Q: What does HSEsol give for Cd2GeTe4 in I-4?
A: The elastic stiffness c13 is 21.59 GPa, the elastic stiffness c33 is 39.49 GPa, the elastic stiffness c44 is 20.17 GPa, the Poisson's ratio (Voigt–Reuss–Hill average) is 0.271, the isotropic aggregate VP is 3.006 km/s and the vt (polycrystal) is 1.685 km/s.

Q: What does GGA-PBEsol give for NbIr2Cu in I4/mmm?
A: The elastic stiffness c13 is 244.5 GPa, the elastic stiffness c33 is 380.2 GPa, the elastic stiffness c44 is 145.6 GPa, the direction-averaged ωp is 5.717 eV, the basal-plane Drude plasma energy ħω_p is 5.102 eV and the ωp ∥ c is 6.783 eV.

Task: estimate the GGA-PBEsol result for SrSnTeO6 in P312.
Answer: elastic stiffness c13 51.13 GPa, elastic stiffness c33 99.84 GPa, elastic stiffness c44 39.52 GPa, Poisson's ratio (Voigt–Reuss–Hill average) 0.293, isotropic aggregate VP 5.337 km/s and vt (polycrystal) 2.885 km/s

Task: estimate the SOGGA result for Ta2Pb in I4/mmm.
Answer: elastic stiffness c13 108.1 GPa, elastic stiffness c33 256.0 GPa, elastic stiffness c44 93.17 GPa, Poisson's ratio (Voigt–Reuss–Hill average) 0.284, isotropic aggregate VP 4.106 km/s and vt (polycrystal) 2.254 km/s

Q: What does optB88-vdW give for KMg4Sb3 in R-3m?
A: The elastic stiffness c13 is 12.86 GPa, the elastic stiffness c33 is 43.51 GPa, the elastic stiffness c44 is 18.32 GPa, the Poisson's ratio (Voigt–Reuss–Hill average) is 0.229, the isotropic aggregate VP is 4.032 km/s and the vt (polycrystal) is 2.389 km/s.

Q: What does vdW-DF3-opt1 give for PbCdSnS3 in P3m1?
A: The elastic stiffness c13 is 51.73 GPa, the elastic stiffness c33 is 92.03 GPa, the elastic stiffness c44 is 32.07 GPa, the Poisson's ratio (Voigt–Reuss–Hill average) is 0.325, the isotropic aggregate VP is 3.998 km/s and the vt (polycrystal) is 2.034 km/s.

Task: estimate the GGA-PBEsol result for Nb2IrZn in P4/mmm.
Answer: elastic stiffness c13 143.8 GPa, elastic stiffness c33 275.9 GPa, elastic stiffness c44 135.0 GPa, direction-averaged ωp 5.963 eV, basal-plane Drude plasma energy ħω_p 6.603 eV and ωp ∥ c 4.414 eV

Task: estimate the BEEF-vdW result for Mg2HgZnSe4 in P-4m2.
Answer: elastic stiffness c13 37.31 GPa, elastic stiffness c33 56.83 GPa, elastic stiffness c44 21.93 GPa, Poisson's ratio (Voigt–Reuss–Hill average) 0.335, isotropic aggregate VP 3.713 km/s and vt (polycrystal) 1.850 km/s

Task: estimate the DFT-LDA result for Al4AsP3 in P3m1.
Answer: elastic stiffness c13 44.68 GPa, elastic stiffness c33 172.3 GPa, elastic stiffness c44 35.57 GPa, Poisson's ratio (Voigt–Reuss–Hill average) 0.281, calculated Vickers hardness (empirical relation) 6.662 GPa and isotropic aggregate VP 7.223 km/s

Q: What does vdW-DF3-opt1 give for LaHBrI in P63mc?
A: The elastic stiffness c13 is 8.58 GPa, the elastic stiffness c33 is 27.46 GPa, the elastic stiffness c44 is 7.58 GPa and the Poisson's ratio (Voigt–Reuss–Hill average) is 0.240.

Q: What does rVV10 give for Pb2TeCl2 in R-3m?
A: The elastic stiffness c13 is 19.58 GPa, the elastic stiffness c33 is 24.65 GPa, the elastic stiffness c44 is 14.77 GPa and the Poisson's ratio (Voigt–Reuss–Hill average) is 0.301.

Task: estimate the HSE result for Ti2PdCu in P4/mmm.
Answer: elastic stiffness c13 136.2 GPa, elastic stiffness c33 191.1 GPa, elastic stiffness c44 51.47 GPa, Poisson's ratio (Voigt–Reuss–Hill average) 0.368, isotropic aggregate VP 5.433 km/s and vt (polycrystal) 2.486 km/s

Task: estimate the GGA-PBEsol result for AgAlSiSe4 in I-4.
Answer: elastic stiffness c13 33.09 GPa, elastic stiffness c33 51.63 GPa, elastic stiffness c44 25.42 GPa, Poisson's ratio (Voigt–Reuss–Hill average) 0.296, isotropic aggregate VP 3.579 km/s and vt (polycrystal) 1.927 km/s

Q: What does GGA-PBEsol give for WRuIr2 in I-4m2?
A: The elastic stiffness c13 is 254.1 GPa, the elastic stiffness c33 is 598.4 GPa, the elastic stiffness c44 is 266.3 GPa, the Poisson's ratio (Voigt–Reuss–Hill average) is 0.253, the isotropic aggregate VP is 5.798 km/s and the vt (polycrystal) is 3.335 km/s.

Task: estimate the r²SCAN result for Co5Ni in P4/mmm.
Answer: elastic stiffness c13 166.6 GPa, elastic stiffness c33 295.6 GPa, elastic stiffness c44 154.9 GPa, largest local spin magnetic moment μ_spin 1.974 μ_B, Poisson's ratio (Voigt–Reuss–Hill average) 0.284 and isotropic aggregate VP 6.213 km/s

Q: What does GGA-PBEsol give for ZnYSn2 in I4/mmm?
A: The elastic stiffness c13 is 39.95 GPa, the elastic stiffness c33 is 129.8 GPa, the elastic stiffness c44 is 43.61 GPa, the direction-averaged ωp is 5.759 eV, the basal-plane Drude plasma energy ħω_p is 6.041 eV and the ωp ∥ c is 5.150 eV.

Q: What does GGA-PBEsol give for Zn2GeSiP4 in I-4?
A: The elastic stiffness c13 is 64.27 GPa, the elastic stiffness c33 is 135.3 GPa, the elastic stiffness c44 is 68.61 GPa, the Poisson's ratio (Voigt–Reuss–Hill average) is 0.248, the isotropic aggregate VP is 6.425 km/s and the vt (polycrystal) is 3.718 km/s.

Task: estimate the HSE result for CsZnAs in P-6m2.
Answer: elastic stiffness c13 10.01 GPa, elastic stiffness c33 55.82 GPa, elastic stiffness c44 13.12 GPa, Poisson's ratio (Voigt–Reuss–Hill average) 0.242, isotropic aggregate VP 3.613 km/s and vt (polycrystal) 2.108 km/s

Q: What does GGA-PBEsol give for W2RuPt in I4/mmm?
A: The elastic stiffness c13 is 218.0 GPa, the elastic stiffness c33 is 569.2 GPa, the elastic stiffness c44 is 220.1 GPa, the direction-averaged ωp is 6.499 eV, the basal-plane Drude plasma energy ħω_p is 6.759 eV and the ωp ∥ c is 5.945 eV.

Q: What does GGA-PBEsol give for Be2Cd3S3Se2 in R3m?
A: The elastic stiffness c13 is 46.34 GPa, the elastic stiffness c33 is 146.1 GPa, the elastic stiffness c44 is 16.13 GPa, the Poisson's ratio (Voigt–Reuss–Hill average) is 0.358, the isotropic aggregate VP is 4.323 km/s and the vt (polycrystal) is 2.034 km/s.

Q: What does GGA-PBEsol give for NaLiTa2S4 in P-3m1?
A: The elastic stiffness c13 is 42.39 GPa, the elastic stiffness c33 is 141.7 GPa, the elastic stiffness c44 is 48.84 GPa, the Poisson's ratio (Voigt–Reuss–Hill average) is 0.226, the isotropic aggregate VP is 5.056 km/s and the vt (polycrystal) is 3.010 km/s.

Task: estimate the GGA-PBEsol result for NaZn2AlTe4 in I-42m.
Answer: elastic stiffness c13 33.52 GPa, elastic stiffness c33 48.00 GPa, elastic stiffness c44 13.33 GPa, Poisson's ratio (Voigt–Reuss–Hill average) 0.365, isotropic aggregate VP 3.403 km/s and vt (polycrystal) 1.567 km/s

Task: estimate the GGA-PBEsol result for ordered In0.8Al0.2P in I-4m2.
Answer: elastic stiffness c13 55.55 GPa, elastic stiffness c33 98.79 GPa, elastic stiffness c44 45.37 GPa, Poisson's ratio (Voigt–Reuss–Hill average) 0.290, calculated Vickers hardness (empirical relation) 5.194 GPa and isotropic aggregate VP 5.156 km/s

Task: estimate the GGA-PBEsol result for Ba3SiSe5 in I4/mcm.
Answer: elastic stiffness c13 31.31 GPa, elastic stiffness c33 65.28 GPa, elastic stiffness c44 32.43 GPa, Poisson's ratio (Voigt–Reuss–Hill average) 0.257, isotropic aggregate VP 3.573 km/s and vt (polycrystal) 2.043 km/s